{"compound": "clean strained-Si (001) surface (2×1, +1.5% in-plane strain)", "system": "reaction SiHCl3(g) → SiHCl2* + Cl* (dissociative adsorption; the two halves go to the two atoms of one dimer) at whichever two nearby dimer atoms give the lowest path (bare Si and bare Si), surface supercell of 2.44 nm²", "method": "transition-state theory on r2SCAN+rVV10", "remark": "this method missed its lab check on barriers; a barrierless path may exist", "log10(k/s⁻¹) from the adsorbed state at 800 °C": 11.3, "log10(k/s⁻¹) from the adsorbed state at 1000 °C": 11.3}